Simulation summary

r2SCAN predicts that Ge2SnN4 (No. 160) has a mean electron mass of 0.16 electron masses. PBE gives Sc2InAlN4 (C2/m) (remark: doubtful) a mean electron mass of 0.63 electron masses. LDA predicts that a free-standing 2D crystal of LiSbO2 (No. 99) (3-layer-thick film) has a mean electron mass of 0.37 electron masses. rev-vdW-DF2 predicts that a free-standing 2D crystal of WTeSe (No. 12) (2-layer-thick film) (remark: doubtful) has a mean electron mass of 0.56 electron masses.